When VPtSe3Te (#6) is calculated with TASK, the density of states within about 0.2 eV of the Fermi level is 0.101 states/eV per atom, the spin polarisation near the Fermi level is 34.71 % and the largest spin moment on one atom is 1.693 μB.